| crystal | symmetry | system | functional | remark | result |
|---|---|---|---|---|---|
| Hf4FeP | P4/mcc | As substituting for P, 1 in 4 | r2SCAN | - | substitutional energy 0.43 eV |
| ordered BeSiP1.5As0.5 | C2 | Sb substitutional on As, 1 out of 6 | AM05 | doubtful: it includes the strain energy of another functional's geometry | substitutional energy 1.01 eV |
| Sc2Ti2Ir3 | C2/m | - | PBEsol | - | V/N 17.1 Å^3/atom |
| L12 CrPt3(311) | - | film thickness 4.7 Å | PBEsol+DMFT | - | largest paramagnetic-state d-shell local moment at long times 3.542 μB; largest unscreened (instantaneous) d-shell local moment 3.769 μB |